Simulation summary

the aqueous cleavage of the Si-N bond of SiH(OH)2-NHSiH3 (a cluster model of silicon nitride) by HO2⁻ (keeping its O-O bond), 3 further explicit waters, etchant at 1 mol/L, associative path / ωB97M-V/C-PCM//B3LYP-D4 (remark: this method missed its lab check; ωB97M-V's Si-N barriers are far below those from measured etch rates) / Gibbs energy barrier at 25 °C (largest rise from the reactants or any minimum reached first) 39.6 kJ/mol / log10 of the Eyring rate per bond in s⁻¹ (25 °C, 1 mol/L of etchant) 5.8
(101) surface of α-cristobalite SiO2 with 4.9 Q³ silanols/nm², band of the bend of OH bonded to Si (mixed with the motion of the slab's own bonds; the lower in wavenumber of 2 such; one mode per cell) at the reacting site after the step O-HfCl3* + N2H4 → O-HfCl2(NHNH2)* + HCl (earlier: HfCl4 binds at O-H and loses Cl as HCl), 1.6 nm² cell / DFT-PBEsol (remark: not checked against measurements; another conformer than in r2SCAN+rVV10; the product may have lower forms; less sure, as it couples to atoms that were held) / infrared intensity (per cell, field normal to the surface) 89 km/mol
TaN in P-62m, He trapped at a vacancy of N, He next to 3 Ta and 1 N, including the vacancy's formation, He taken from He gas, removed N referred to the pure element / PBEsol on rescaled r2SCAN geometries (remark: not checked against measurements) / solution energy (without zero-point energy) 7.30 eV / solution energy (with zero-point energy from r2SCAN) 7.42 eV
wurtzite GaN, As-Be pair (As_N–Be_Ga), charge 0, spin 1/2, about Cs symmetry, nucleus: N with 1 Be at 1.73 Å and 3 Ga at 1.95 to 1.97 Å, 2.99 Å from the atom with the most spin, mean of 2 alike / r2SCAN on HSE06 geometries (remark: in a test radical the isotropic part was over 25% off the all-electron value) / isotropic ¹⁴N hyperfine coupling a 13.9 MHz / axial ¹⁴N hyperfine coupling b (A∥ = a + 2b) 3.91 MHz
amorphous 1:2:1 indium-gallium-zinc oxide, Zn atom (with a share of the trapped electrons; neighbours O at 2.02, 2.06 and 2.14 Å; nearest metal In at 2.59 Å; 3.03 Å from the defect) at an O vacancy holding one H (charge -1; as H on metal; the missing O was bonded to 1 In, 1 Ga and 1 Zn; nearest metals Ga at 1.8 Å, Zn at 2.1 Å, In at 2.6 Å, Zn at 3.0 Å and Ga at 3.2 Å) / LAK ΔSCF on r2SCAN geometries (remark: not checked against measurements; a learned potential made the glass; it may ionize in a larger cell; metals trap two of the electrons, and in HSE06 such forms are almost never as stable as charge +1; without the cell's charged background, about 0.2 eV higher per unit of positive charge) / core-level Zn 2p binding-energy shift (relative to its element's mean in the defect-free film) -0.38 eV
Ta in P42/mnm, no. 136, Fe hopping between interstitial positions / DFT-r2SCAN (remark: this method missed its lab check) / energy of the highest saddle above the substitutional guest 3.02 eV
the reaction CH3OH* → CH3* + OH* on Mo(110) precovered with 2.3 acac per nm², 1.75 nm² cell, acac: acetylacetonate / optB88-vdW//rev-vdW-DF2 (remark: the same calculation in rev-vdW-DF2 missed its lab check on clean surfaces' barriers; the layer rearranges into a lower form than its reference; the layer has a lower arrangement that the search missed; the barrier may be too low, as DFT didn't follow the whole path) / reverse activation barrier from the separately adsorbed products 2.84 eV
clean Ge(001)-(2×1) apart from the reaction site, reaction SiCl2* → SiCl* + Cl* (decomposition of an adsorbed fragment; the group's Cl moves to a surface Ge atom that is two bonds from its site) bridging the two atoms of one dimer (Ge and Ge), 2.56 nm² cell / r2SCAN+rVV10 / length of the new Cl-Ge bond in the product 2.21 Å